{"compound": "elementary step RuCl2(CO)3* → RuCl(CO)3* + Cl* on the Ru/Si-terminated (110) surface of RuSi in the CsCl structure type", "method": "rev-vdW-DF2", "Ru-Cl bond length in the transition state (breaking bond) [angstrom]": 3.28, "magnitude of the imaginary frequency at the transition state in the rigid-slab approximation [cm-1]": 64, "total net Bader charge of the adsorbed species in the TS geometry [e]": -1.16, "ZPE correction to the forward barrier [eV]": -0.02}